DFT results

formula, space group, system, method, remark, result
InGaZnO4 with an amorphous structure, -, "In atom (neighbours O at 2.05, 2.06, 2.07 and 2.13 Å; nearest metal Ga at 3.17 Å; 2.19 Å from the defect) at an O vacancy (charge +2; the missing O was bonded to 3 In; nearest metals In at 2.1 Å, In at 2.2 Å, In at 2.4 Å, Ga at 3.2 Å and In at 3.3 Å)", HSE06 on r2SCAN geometries, "such values missed their lab check, which had only other elements; a learned potential made the glass", ¹¹⁵In NQCC (C_Q) -167 MHz; quadrupolar asymmetry 0.69
reaction ZrF* + H* → Zr* + HF* on Al-terminated D023-ZrAl3(110), -, -, harmonic transition-state theory on optB88-vdW//rev-vdW-DF2, "the same calculation in rev-vdW-DF2 missed its lab check on barriers; the saddle is only one stage's, and another may be higher; DFT didn't follow the whole path", "log10 k_fwd (s⁻¹ per site, unit coverages) at 200 °C -16.4; log10 k_fwd (s⁻¹ per site, unit coverages) at 300 °C -11.2; log10 k_fwd (s⁻¹ per site, unit coverages) at 400 °C -7.6; base-10 logarithm of the per-site reverse rate constant in s⁻¹ at 300 °C and unit coverages 12.5"
tetragonal STO, "I4/mcm, No. 140", "titanium-site osmium, charge +2, spin 1, about C1 symmetry, nucleus: O with 1 Os at 1.96 Å, 1 Ti at 1.98 Å and 2 Sr at 2.74 to 2.75 Å, 1.96 Å from the atom with the most spin", DFT-HSE06, some of the distortion may be the host's own, integrated p spin density inside the atomic PAW sphere 0.073 electrons
aqueous cleavage of the Si-O bond of Si(OH)3-OB(OH)3⁻ (a cluster model of borosilicate glass) by OH⁻ with N(CH3)4⁺, -, "microsolvated by 3 additional H2O, c(preassociated etchant) = 1 mol/L, associative path", ωB97M-V/SMD//B3LYP-D4, this method missed its lab check, "ΔE_elec of the reactant complex vs. separated reactants -84.0 kJ mol⁻¹; electronic energy of TS1 (Si–O bond formation and H transfer) relative to the separated reactants -31.3 kJ mol⁻¹; electronic energy of the intermediate (IM, adduct) relative to the separated-reactant asymptote -59.5 kJ mol⁻¹; electronic energy of TS2 (Si-O bond cleavage and H transfer) relative to the separated reactants -30.8 kJ mol⁻¹; electronic energy of the post-reactive complex measured from the reactants at infinite separation -85.9 kJ mol⁻¹"